Calculated properties

r2SCAN meta-GGA gives Co6 Si2 Zr3 (Im-3m, no. 229) an energy of formation of -0.50 eV per atom. r2SCAN meta-GGA predicts that N1 Se2 Ti6 (C2/m, no. 12) has an elastic constant (C46) of 4.7 GPa.